Calculated properties

Q: What does r2SCAN give for Ba6PdAg5 (Cmmm)?
A: The E_f is -0.28 eV per atom.

Q: What does PBEsol give for Ag6BiPSe8 (F-43m)?
A: The E_f is 0.00 eV per atom.

Q: What does r2SCAN+rVV10 give for Cs2NbI6 (cesium niobium iodide) (Fm-3m) (remark: doubtful: it includes the strain energy of another functional's geometry)?
A: The E_f is -1.40 eV per atom.

Q: What does r2SCAN give for intermetallic Mn2Fe3Co2 (C2/m)?
A: The E_f is 0.00 eV per atom.

Task: estimate the r2SCAN+rVV10 result for Al4TiGeO10 (Amm2).
Answer: E_f -3.05 eV per atom

Task: estimate the PET-OMAD-S (machine-learned potential) result for intermetallic Nb2WMo6 (C2/m).
Answer: E_f -0.06 eV per atom

Q: What does SevenNet-l3i5 (machine-learned potential) give for HfTi3Zr8N4 (C2/m)?
A: The E_f is -0.96 eV per atom.

Q: What does OFR2 give for Ru3Ir (P-6m2) (remark: doubtful: it includes the strain energy of another functional's geometry)?
A: The E_f is -0.03 eV per atom.

Task: estimate the LAK result for Ba3Sr3Sn2Te8 (barium strontium tin telluride) (Pm) (remark: doubtful: it includes the strain energy of another functional's geometry).
Answer: E_f -1.46 eV per atom

Q: What does WC give for MoCo3Si4 (molybdenum cobalt silicide) (R3) (remark: doubtful: it includes the strain energy of another functional's geometry)?
A: The E_f is -0.49 eV per atom.

Task: estimate the rSCAN result for CsRbIn2As2O (Cm) (remark: doubtful: it includes the strain energy of another functional's geometry).
Answer: E_f -0.91 eV per atom

Q: What does PBEsol give for Ba2TiMnSe6 (barium titanium manganese selenide) (P-3m1) (remark: not the ground state)?
A: The E_f is -1.32 eV per atom.

Task: estimate the LDA result for In2Bi3Sb (P-6m2).
Answer: E_f 0.08 eV per atom

Q: What does PET-OMat-S (machine-learned potential) give for NaCaClBr2 (Cmcm)?
A: The E_f is -2.09 eV per atom.

Task: estimate the LDA result for GaAl3As3Bi (R3m).
Answer: E_f -0.24 eV per atom

Task: estimate the PET-OMat-S (machine-learned potential) result for CdHg2Zn2S5 (cadmium mercury zinc sulfide) (R3m).
Answer: E_f -0.47 eV per atom